We ran HSE06 ΔSCF on r2SCAN+rVV10 geometries on a Hf atom (in C8H20HfN2; bonded to 2 N, and to 4 O of the surface) of the adsorbed product of the step O-H* + O-Hf(NEt2)3* → (O)2Hf(NEt2)2* + HNEt2 (earlier: Hf(NEt2)4 binds at O-H and loses NEt2 as HNEt2) on hydroxylated monoclinic HfO$_2$(-111) surface (2.3 terminal OH/nm², 2.3 bridging OH/nm²) (coverage 0.76 per nm²) (remark: its lab check passed, but had no case like this; its calibration, in a metal, may not carry over; the product may have lower forms; less sure for a transition metal in a compound) and found that its BE(Hf 4f7/2) relative to E$_{vac}$ of the surface prior to adsorption (single-line experimental calibration) is 20.31 eV.
We ran PBEsol ΔSCF on r2SCAN+rVV10 geometries on a Hf atom (in Cl3H2HfO3Ti; bonded to 3 O, and to 2 O of the surface) of the adsorbed product of the step Hf-O-H* + TiCl4 → Hf-O-TiCl3* + HCl (earlier: HfCl4 binds at O-H and loses Cl as HCl, then H2O replaces the grafted group's Cl with OH, releasing HCl (three times)) on (101) face of alpha-cristobalite SiO$_2$ carrying 4.9 hydroxyls per square nanometre as single silanols (coverage 0.61 per nm²) (remark: its lab check passed, but had no case like this; its calibration, in a metal, may not carry over; the product may have lower forms; less sure for a transition metal in a compound) and found that its BE(Hf 4f7/2) relative to E$_{vac}$ of the surface prior to adsorption (single-line experimental calibration) is 22.77 eV.